When karrooite (magnesium dititanate) is calculated with HSE06, the computed direct band gap is 4.53 eV. Measurements on it find a band gap of 3.4 eV (pseudobrookite).